Calculated properties

(0001) trigonal ordered K1.5Na0.5SO4 surface (space group P-3m1), a half-occupied layer of Na termination above K | r2SCAN meta-GGA | filled surface-state level above Ev 0.17 eV | mean of the two principal surface stresses (tension positive) -0.4 N/m
Ga1.25Al0.75O3 (space group R-3c), random alloy | HSE06 hybrid DFT | calculated band gap 5.6 eV
Sc5Ge3 (space group P63/mcm), dilute Si solute | r2SCAN meta-GGA (remark: it replaces Ge) | enthalpy of dissolution per solute atom at saturation 0.00 eV | solute misfit volume -1.2 Å³ per solute atom
X1 phase YSO, point defect C_O, site multiplicity 4, Wyckoff letter e, coordinates 0.29 0.07 0.34 | r²SCAN with HSE06 band edges | unpaired-spin count for q = -2 0.00